Simulation summary

Formula, Case, Theory, Remark, Result
bare (0001) face of beta-Si3N4, "surface N atom (bonded to 2 Si, and to C of the adsorbate; 0.4 Å below the adsorbate-free surface's top heavy atom) beside intact adsorbed RuCp2, surface concentration Γ = 0.67 nm⁻²", r2SCAN+rVV10, "the surface is metastable, as it has a lower form; partly dissociated, with a bond stretched by over 18%", minimum N–Si bond length 1.71 Å; maximum bond distance r_max(N–Si) 1.72 Å; bond length between surface N and adsorbate C 1.45 Å
the gas-phase reaction Ti(NMe2)4 + NH3 → Ti(NH2)(NMe2)3 + HNMe2, -, ωB97M(2)//PBE0-D3(BJ), not checked against measurements; the barrier from the reactants' complex may be much higher, single-step enthalpy of the transition state relative to separated reactants at 298 K 50.8 kJ/mol